{"compound": "BaCuAs", "space_group": "#198", "system": "(001) surface, 16.5 Å film", "method": "mTASK", "ionisation energy [eV]": 2.28}
{"compound": "BaAgBi", "space_group": "P-6m2", "system": "(11-20) surface, 12.2 Å film", "method": "r²SCAN+SOC", "ionisation energy [eV]": 3.27}
{"compound": "La2GeS5", "space_group": "#55", "system": "(100) surface, 7.7 Å film", "method": "DFT (PBEsol)", "ionisation energy [eV]": 6.03}
{"compound": "corundum-type V2O3", "space_group": "R-3c", "system": "(11-20) surface, 7.2 Å film", "method": "HISS", "remark": "doubtful", "ionisation energy [eV]": 6.20}
{"compound": "Zr3TiS8", "space_group": "#166", "system": "2D form, 2 layers", "method": "DFT-LDA", "ionisation energy [eV]": 6.41}
{"compound": "Sr2HfPbO6", "space_group": "#14", "system": "(010) surface, 11.8 Å film", "method": "HSE06 hybrid DFT", "ionisation energy [eV]": 6.98}
{"compound": "AgInTiS3", "system": "slab model of the (010) surface, about 8 Å thick (on the ordered crystal's own axes), with Tl for the outermost In", "method": "r2SCAN meta-GGA", "ionisation energy [eV]": 4.22}
{"compound": "Bi2S2Se", "space_group": "#166", "system": "2D form, 1 layer", "method": "HSE06+D3", "ionisation energy [eV]": 6.84}